Simulation summary

compound; case; method; remark; computed Eg (counting any defect levels) [eV]
HfO₂ (Pbcn, SG 60) with cobalt at 3.12% of cation sites, charge neutrality being kept by oxygen vacancies at 1.56% of oxygen sites; fully relaxed Hf₃₁CoO₆₃ supercell, one special quasi-random structure; DFT-PBEsol; not checked against measurements; 0.53